We ran r2SCAN+rVV10 on a neutral O atom on N's site in clean GaN(10-10), strained by −3.0% in its plane (1.24 nm² cell) (remark: includes a rearrangement of the surface; the reference has a trapped carrier, so it depends on that one's depth) and found that its Bader charge of the O atom (in the second atomic layer) is -1.35 e. We ran r2SCAN on an O-for-P substitution (O_P) in zinc-blende AlP (remark: this charge state isn't settled) and found that its oxygen Bader net charge at a total defect charge of +1 is -1.76 e and its oxygen Bader net charge at a total defect charge of -1 is -1.82 e. When O interstitial in an amorphous SiO2 stack between TiN(001) electrodes with 1.7 nm⁻² excess O (at a depth of 2.2 Å into the electrode from interface 1, 8.6×10¹³ cm⁻²) is calculated with LAK (remark: one site in one model; the defect moves or rebonds away from this site), the net Bader charge of the O atom is -1.45 e. We ran HSE06 on O_N in an amorphous-HfO2 stack with TiN(001) electrodes on both sides (interface 1, first electrode layer from the oxide, 5 titanium neighbours, N = 8.6×10¹³ cm⁻²) (remark: one site in one model) and found that its net Bader charge of the O atom is -1.43 e. When interstitial O in a stack of monoclinic HfO2(001) between TaN(001) electrodes (3.4 Å inside the electrode from interface 1, 7.5×10¹³ per cm²) is calculated with PBEsol (remark: one site in one model), the net Bader charge of the O atom is -1.24 e. When interstitial O in a stack of amorphous SiO2 between W(110) electrodes with 1.8 more O per nm² (3.6 Å inside the electrode from interface 1, 8.8×10¹³ per cm²) is calculated with LAK (remark: one site in one model), the net Bader charge of the O atom is -1.35 e. We ran PBEsol on interstitial O in a stack of amorphous Al2O3 between Pt(111) electrodes (3.9 Å inside the electrode from interface 1, 9.9×10¹³ per cm²) (remark: one site in one model) and found that its net Bader charge of the O atom is -0.75 e. When O on N's site in a stack of amorphous Ta2O5 between TiN(001) electrodes with 5.2 more O per nm² (in the electrode's outer plane at interface 1, at a site bonded to 5 Ti, 8.6×10¹³ per cm²) is calculated with PBEsol (remark: one site in one model), the net Bader charge of the O atom is -1.30 e. When an interstitial O atom (O_i) in α-AlF3 is calculated with r2SCAN (remark: the guest may have taken a host atom's site), the oxygen Bader net charge at a total defect charge of -2 is -1.67 e. We ran HSE06 on O interstitial in an amorphous ZrO2 stack between TiN(001) electrodes with 5.2 nm⁻² excess O (at a depth of 2.3 Å into the electrode from interface 1, 8.6×10¹³ cm⁻²) (remark: one site in one model; the defect moves or rebonds away from this site) and found that its net Bader charge of the O atom is -1.44 e. When interstitial O in 2H-MoS2 (P63/mmc) is calculated with r2SCAN+rVV10, the oxygen Bader net charge at a total defect charge of 0 is -1.25 e. We ran r2SCAN+rVV10 on an O-for-Te substitution (O_Te) in monoclinic As2Te3 (Wyckoff letter i, multiplicity 4, bonded to 3 As, mean bond length 2.82 Å) and found that its oxygen Bader net charge at a total defect charge of 0 is -1.10 e and its oxygen Bader net charge at a total defect charge of -2 is -1.11 e. We ran PBEsol on O_N in an amorphous-Al2O3 stack with TiN(001) electrodes on both sides (outermost electrode layer at interface 1, site coordinated by 1 Al + 5 Ti, 8.6×10¹³ cm⁻²) (remark: one site in one model) and found that its net Bader charge of the O atom is -1.52 e. When an interstitial O atom (O_i) in Si2CN4 (Aea2) is calculated with r2SCAN, the oxygen Bader net charge at a total defect charge of 0 is -1.04 e and the oxygen Bader net charge at a total defect charge of -2 is -1.65 e. We ran PBEsol on the O-for-N substitution in a metal-insulator-metal structure of orthorhombic Hf0.5Zr0.5O2 with TiN(111) contacts (in the electrode, 3.5 Å from interface 1, coordinated by 6 Ti, 6.3×10¹³ cm⁻²) (remark: one site in one model) and found that its net Bader charge of the O atom is -1.39 e. We ran r2SCAN on an O-for-C substitution (O_C) in 3C-SiC (F-43m) and found that its oxygen Bader net charge at a total defect charge of +2 is -1.69 e and its oxygen Bader net charge at a total defect charge of +1 is -1.70 e. We ran HSE06 on O on N's site in a stack of amorphous HfO2 and amorphous SiO2 between TiN(001) electrodes with 1.7 more O per nm² (4.2 Å inside the electrode from interface 1 (with the amorphous HfO2), at a site bonded to 6 Ti, 8.6×10¹³ per cm²) (remark: one site in one model) and found that its net Bader charge of the O atom is -1.50 e. We ran PBEsol on O_C in a stack of (001)-oriented m-HfO2 between (001)-oriented Ti3AlC electrodes (in the electrode, 2.1 Å from interface 1, coordinated by 6 Ti, 7.5×10¹³ cm⁻²) (remark: one site in one model) and found that its net Bader charge of the O atom is -1.50 e. We ran r2SCAN on an interstitial O atom (O_i) in ordered Sc0.125Al0.875N (Cm) (chemically ordered alloy) and found that its oxygen Bader net charge at a total defect charge of +2 is -0.90 e, its oxygen Bader net charge at a total defect charge of +1 is -1.07 e, its oxygen Bader net charge at a total defect charge of 0 is -1.14 e and its oxygen Bader net charge at a total defect charge of -2 is -1.72 e. We ran r2SCAN+rVV10 on an O-for-Se substitution (O_Se) in 2H-WSe2 and found that its oxygen Bader net charge at a total defect charge of 0 is -1.14 e. We ran HSE06 on O adatom on freestanding monolayer 1T-HfS2 (remark: the same atoms are lower as another defect; such sites, shapes and spins missed their lab check) and found that its Bader partial charge on the O atom, cell charge +1 is -1.22 e, its spin magnetic moment per supercell, charge state 0 is 0.0 μB, its nearest-neighbour O–S distance in charge state 0 is 1.63 Å, its perpendicular height of the O atom above the sheet's outermost atomic plane for q = 0 is 0.19 Å, its Bader partial charge on the O atom, cell charge 0 is -1.26 e and its spin magnetic moment per supercell, charge state -2 is 0.0 μB. We ran r2SCAN on a substitutional O atom (O_C) in C (Fd-3m) and found that its oxygen Bader net charge at a total defect charge of +2 is -0.80 e, its oxygen Bader net charge at a total defect charge of +1 is -0.91 e, its oxygen Bader net charge at a total defect charge of -1 is -1.08 e and its oxygen Bader net charge at a total defect charge of -2 is -1.19 e. We ran r2SCAN on an O-for-As substitution (O_As) in CuAu-ordered Ga0.5Al0.5As (P-4m2) (chemically ordered alloy) and found that its oxygen Bader net charge at a total defect charge of +1 is -1.70 e and its oxygen Bader net charge at a total defect charge of -1 is -1.72 e. We ran LAK on interstitial O in a stack of amorphous Al2O3 between TaN(001) electrodes (2.9 Å inside the electrode from interface 1, 8.0×10¹³ per cm²) (remark: one site in one model; the defect moves or rebonds away from this site) and found that its net Bader charge of the O atom is -1.37 e.